Simulation summary

formula & symmetry & method & result \\
\hline
C10H11NO3S & P-1 & r2SCAN+rVV10 & average Bader volume per C atom 9.5 Å^3; average Bader volume per H atom 6.2 Å^3; average Bader volume per O atom 18.3 Å^3; average Bader volume per N atom 11.7 Å^3; average Bader volume per S atom 5.6 Å^3 \\
Tb$_{2}$InGe$_{2}$ & P4/mbm & r2SCAN meta-GGA & average Bader volume per Tb atom 18.4 Å^3; average Bader volume per In atom 27.0 Å^3; average Bader volume per Ge atom 25.1 Å^3 \\